Computed values

PBEsol run on amorphous SiO2 with 4.1 OH per nm², band of the bend of OH bonded to Si (mixed with the motion of the slab's own bonds; the 3rd highest in wavenumber of 3 such; one mode per cell) at the reacting site before the step O-H* + Si(nPr)(OMe)3 → O-Si(nPr)(OMe)2* + MeOH, 1.5 nm² cell (remark: not checked against measurements; one small patch, and a learned potential made the glass; less sure, as it couples to atoms that were held) finished: infrared intensity (per cell, field normal to the surface) = 23 km/mol